Simulation summary

[PBE] rutile vanadium dioxide, (100)-oriented surface, slab thickness = 9.2 Å: workfunction = 5.8 eV [observed: VO2 (P21/c): work function = 4.81 eV]